First-principles data

| Compound | System | Functional | Remark | Result |
|---|---|---|---|---|
| hydroxylated α-cristobalite SiO2(101) (single silanols, 4.9 OH/nm²) | Br atom (in Br2H2HfN; bonded to Hf; one of 2 alike) of the adsorbed product of the step O-HfBr3* + NH3 → O-HfBr2(NH2)* + HBr (earlier: HfBr4 binds at O-H and loses Br as HBr), θ = 0.61 nm⁻² | PBEsol ΔSCF on r2SCAN+rVV10 geometries | its lab check passed, but had no case like this; the product may have lower forms | Br 3d5/2 BE (vs. E_vac of the adsorbate-free surface, one-point calibration to experiment) 75.02 eV |
| clean NiSi(010) (Pnma setting, b the shortest axis) | Br atom (bonded to Si; one of 3 alike) of intact adsorbed SiBr4, θ = 0.89 nm⁻² | RPBE ΔSCF on r2SCAN+rVV10 geometries | its lab check passed, but had no case like this; the thin slab distorts; the surface is metastable, as it has a lower form; at best metastable, as a reacted form is lower; a charge-transfer final state, so the main line may lie higher | binding energy Eb of the bromine 3d5/2 level with respect to the Fermi energy after calibration to one experimental line 70.51 eV |
| bare Cu(111) | Br atom (bonded to Zr, and to Cu of the surface; one of 2 alike) of intact adsorbed ZrBr4, coverage 1.14 per nm² | PBEsol ΔSCF on r2SCAN+rVV10 geometries | its lab check passed, but had no case like this | binding energy Eb of the bromine 3d5/2 level with respect to the Fermi energy after calibration to one experimental line 68.96 eV |
| bare Ru(0001) | Br atom (bonded to Hf, and to Ru of the surface; one of 2 alike) of intact adsorbed HfBr4, coverage 0.99 per nm² | r2SCAN ΔSCF on r2SCAN+rVV10 geometries | its lab check passed, but had no case like this | binding energy Eb of the bromine 3d5/2 level with respect to the Fermi energy after calibration to one experimental line 69.27 eV |